* Bi3 Cu1 Pr5 in P6₃/mcm, No. 193: r2SCAN+rVV10 principal component of the electric field gradient at the copper site -1.87 ×10²¹ V/m², quadrupole asymmetry parameter for copper 0.00, modulus of the copper nuclear quadrupole coupling e²Qq/h 9.97 MHz, highest-frequency Cu NQR line 4.98 MHz, principal component of the electric field gradient at the bismuth site -10.5 ×10²¹ V/m², quadrupole asymmetry parameter for bismuth 0.93
* MnRh5Zn4 in P4/mmm: r2SCAN principal component of the electric field gradient at the manganese site -0.22 ×10²¹ V/m², quadrupole asymmetry parameter for manganese 0.79, modulus of the manganese nuclear quadrupole coupling e²Qq/h 1.72 MHz, highest-frequency Mn NQR line 0.471 MHz
* Ac2 H4 Te1 in R3̄m, No. 166: r2SCAN principal component of the electric field gradient at the actinium site 11.1 ×10²¹ V/m², quadrupole asymmetry parameter for actinium 0.00, principal component of the electric field gradient at the tellurium site 5.70 ×10²¹ V/m², quadrupole asymmetry parameter for tellurium 0.00
* C12H11N3OS in P-1: r2SCAN+rVV10 principal component of the electric field gradient at the oxygen site -14.2 ×10²¹ V/m², quadrupole asymmetry parameter for oxygen 0.38, modulus of the oxygen nuclear quadrupole coupling e²Qq/h 8.81 MHz, highest-frequency O NQR line 2.57 MHz, principal component of the electric field gradient at the sulfur site 16.2 ×10²¹ V/m², quadrupole asymmetry parameter for sulfur 0.55